protonolysis reaction ReCl5 + CH3CH(CH3)OH → Re(CH3CH(CH3)O)Cl4 + HCl in the gas phase by ωB97X-D3(BJ) → length of the newly formed Re–O bond in the first product 1.80 Å, MBO of the newly formed Re–O bond in product 1 1.28, Hirshfeld charge q(Re) in the first product 0.52 e, H-Cl bond length in the second product (bond formed by the reaction) 1.28 Å, Mayer bond order of the new H-Cl bond in the second product 0.99